DFT results

Within r2SCAN+rVV10, a surface Ru atom (bonded to 9 Ru, and to N of the adsorbate; 1.2 Å below the adsorbate-free surface's top heavy atom) beside intact adsorbed NH3 on (0001) face of ruthenium with 25% of its hcp hollows filled by oxygen in a 2×2 superstructure (adsorbate coverage of 0.99 per nm²) is found to have a smallest bond length d(Ru–Ru) of 2.58 Å, a largest bond length d(Ru–Ru) of 2.71 Å and a surface–adsorbate Ru–N bond length of 2.18 Å.